Calculations on orthorhombic Cu3Ga3Se4Br4 in I222, #23 with r2SCAN+D4 yield a mean electron effective mass of 0.23 electron masses.

Calculations on rhombohedral SnP2S6 in R3, #146 with hybrid DFT (HSE06) yield a net magnetic moment of 0.00 μB per atom.

With r2SCAN+rVV10, we obtain for tetragonal K2UO4 (potassium uranate) in I4/mmm, #139 a computed band gap of 2.24 eV.

Calculations on orthorhombic thallium silver selenide TlAgSe in Pnma, #62 with DFT (r2SCAN) yield a net magnetic moment of 0.00 μB per atom.

With DFT (PBEsol), we obtain for rhombohedral Li9Hg intermetallic in R-3m, #166 (wavelength: 555, thickness: 10) a yellowness b* of 9, a chroma C* of 10, a share of sunlight that a flat surface absorbs of 12 %, a transmittance of daylight through a film 10 nm thick of 70 %, a width of the hyperbolic range of photon energy of 0.00 eV and a contrast of the reflectance between polarisations at 555 nm of 2 points.

With hybrid DFT (HSE06), we obtain for hexagonal Cs2TiGe3O9 in P-6c2, #188 a computed band gap of 4.77 eV.

With DFT (r2SCAN), we obtain for orthorhombic lithium yttrium germanide LiYGe in Pnma, #62 a density of 4.66 g/cm³, an energy above competing phases of 9 meV/atom, a cohesive energy of 4.00 eV/atom and a states at Fermi level of 0.12 per eV per atom.

Calculations on tetragonal AuI (gold monoiodide) in P4/nmm, #129 with HSE06+D3 yield a formation energy of 0.12 eV per atom. As measured, AuI (P42/ncm) has a formation enthalpy of 0.2 kcal/mol (298 K).